Calculated properties

Compound; Space group; Theory; Maximum local magnetic moment [μ_B]; μ_0M [T]; Absolute spin polarisation at the Fermi level [%]; min(E_non-FM) − E_FM [meV per magnetic atom]
GdMnBr; P-3m1; PBE; 6.99; 0.00; 0.0; -2